hexagonal gadolinium indate by r2SCAN => density 7.38 g/cm³, energy above competing phases -5 meV/atom, cohesive energy 5.78 eV/atom
Ni4Cu4Zn (I4/mmm, no. 139) by r2SCAN => density 9.23 g/cm³, energy above competing phases 38 meV/atom, cohesive energy 3.97 eV/atom, states at Fermi level 0.54 per eV per atom
Sr2AgO3 (Immm, no. 71) by r2SCAN => density 5.85 g/cm³, energy above competing phases -10 meV/atom, cohesive energy 4.61 eV/atom, states at Fermi level 0.10 per eV per atom
MgZn4O5 (Cmc21) by r2SCAN => density 5.13 g/cm³, energy above competing phases 20 meV/atom, cohesive energy 4.04 eV/atom
CuPdS2 (C2/m, no. 12) by r2SCAN => density 5.52 g/cm³, energy above competing phases 128 meV/atom, cohesive energy 3.73 eV/atom
Ag16Mg7PoO32 (I-4, no. 82) by PBEsol => density 6.74 g/cm³, energy above competing phases 63 meV/atom, states at Fermi level 0.20 per eV per atom
Ba8CaZn7As8F8 (I-4m2) by r2SCANh => density 5.52 g/cm³, energy above competing phases 23 meV/atom
antiperovskite La3AlN by PBEsol => density 5.99 g/cm³, energy above competing phases -49 meV/atom, states at Fermi level 0.52 per eV per atom
Y4C7 (P21/c, no. 14) by r2SCAN => density 4.58 g/cm³, energy above competing phases -36 meV/atom, cohesive energy 6.79 eV/atom
HfZnAl (Cmmm, no. 65) by r2SCAN => density 8.81 g/cm³, energy above competing phases 101 meV/atom, cohesive energy 4.14 eV/atom, states at Fermi level 0.38 per eV per atom
Rh3CuAl2 (P-3m1, no. 164) by r2SCAN => density 9.07 g/cm³, energy above competing phases 5 meV/atom, cohesive energy 5.38 eV/atom, states at Fermi level 0.44 per eV per atom
K2PdS2 (Immm) by r2SCAN+rVV10 => density 3.50 g/cm³, energy above competing phases -83 meV/atom, cohesive energy 3.57 eV/atom
Ca7MgTi8O24 (I-4m2, no. 119) by HSE06 => density 4.05 g/cm³, energy above competing phases 46 meV/atom
ErPdSi (Pmmn, no. 59) by r2SCAN => density 9.17 g/cm³, energy above competing phases -45 meV/atom, states at Fermi level 0.28 per eV per atom
NaSbTe2 (R-3m, no. 166) by r2SCAN+rVV10 => density 5.33 g/cm³, energy above competing phases -30 meV/atom, cohesive energy 2.75 eV/atom; vs measured: NaSbTe2 (cubic, Fm-3m): density 5.24 g/cm³ (calculated from lattice parameters; quenched, metastable)
Pb15CuZr16O48 (P1) by r2SCAN => density 7.68 g/cm³, energy above competing phases 43 meV/atom, cohesive energy 6.11 eV/atom
Cu2HgSnSeS3 (Cm, no. 8) by r2SCAN+rVV10 => density 5.92 g/cm³, energy above competing phases 31 meV/atom, cohesive energy 3.42 eV/atom
Y4ZnSe3 (I4/mmm, no. 139) by r2SCAN => density 5.63 g/cm³, energy above competing phases 13 meV/atom, states at Fermi level 0.34 per eV per atom
thallium(I) orthoborate (P63/m, no. 176) by r2SCAN+rVV10 => density 8.26 g/cm³, energy above competing phases -38 meV/atom, cohesive energy 4.59 eV/atom
Fe6GaB2 (Immm, no. 71) by r2SCAN => density 7.58 g/cm³, energy above competing phases 77 meV/atom, cohesive energy 4.93 eV/atom, states at Fermi level 0.47 per eV per atom
Fe9Ti3O16 (P-1) by r2SCAN+U => density 4.84 g/cm³, energy above competing phases 10 meV/atom
Sc4Co3Cu (P4/mmm, no. 123) by r2SCAN => density 5.47 g/cm³, energy above competing phases -1 meV/atom, cohesive energy 4.57 eV/atom, states at Fermi level 0.46 per eV per atom
PbHgO2 (R-3m, no. 166) by vdW-DF-cx => density 8.90 g/cm³, energy above competing phases 47 meV/atom
Ba7Sb3O2 (I4/mmm, no. 139) by r2SCAN+rVV10 => density 5.52 g/cm³, energy above competing phases 15 meV/atom, cohesive energy 4.26 eV/atom, states at Fermi level 0.40 per eV per atom